With GW (G0W0 from LDA), we obtain for NaCl-type IK (-1% [110] uniaxial strain) a calculated smallest direct gap of 6.032 eV. As measured, unstrained IK (Fm-3m) has a band gap of 6.34 eV.
With GGA-PBEsol, we obtain for CoMoSi (space group No. 216) an elastic Debye temperature of 485.1 K.
With GGA-PBEsol, we obtain for Ag₂CO₃ (space group No. 11) ((100)-plane biaxial strain: +3%) a lowest optical phonon at the zone centre (negative if imaginary) of 22.13 cm⁻¹.
With GGA-PBE, we obtain for CNbSiTi (space group No. 160) (at p = 5 GPa) a volume of 13.3 Å³ per atom.
With PBE0+D3(BJ)-ATM, we obtain for ordered Mg₀.₇₅Hg₀.₂₅S₀.₂₅Te₀.₇₅ (space group No. 25) (uniaxially strained by +1% along [100], zero transverse strain) a calculated band gap of 2.62 eV.
Calculations on CoO₆RuV₂ (space group No. 146) ((0001)-plane biaxial strain: -1%) with LDA yield a density of states within about 0.2 eV of the Fermi level of 0.602 states/eV per atom, a spin polarisation near the Fermi level of 78.68 % and a largest spin moment on one atom of 1.276 μB.
Calculations on HgS₂SeZn₂ (space group No. 8) with r²SCAN yield an elastic Debye temperature of 249.4 K.
Calculations on Co₆Ir (space group No. 164) with PET-OMat-S (machine-learned potential) yield a lowest optical phonon at the zone centre (negative if imaginary) of 32.41 cm⁻¹.
With PBEsol+D3(BJ), we obtain for ordered Mg₀.₅Zn₀.₅O (space group No. 160) ((0001)-plane biaxial strain: +2.4%) a mean electron mass of 0.23 electron masses.
With GGA-PBE, we obtain for Ni₃O₆S (space group No. 146) (spin-paired calculation) a volume of 10.6 Å³ per atom.
Calculations on Au₂Cd₃Ni₃ (space group No. 47) ((001)-plane biaxial strain: +0.8%) with GGA-PBE yield a lattice constant a of 3.933 Å, a lattice constant b of 4.076 Å, a lattice constant c of 8.051 Å, a density of 11.68 g/cm³, a mean distance to the nearest neighbour of 2.754 Å and a shortest distance from Ni to its first shell of neighbours of 2.719 Å.
Calculations on O₂Sn (space group No. 137) with PW91 yield a lowest optical phonon at the zone centre (negative if imaginary) of -50.53 cm⁻¹.